Calculated properties

Within r2SCAN, trigonal Cd₅S₄SnTe₂ (P3m1, No. 156) is found to have a formation energy of -0.58 eV per atom.
Sr2RuRhGe2 (P-4m2) was studied in PBEsol, where its formation energy equals -0.61 eV per atom.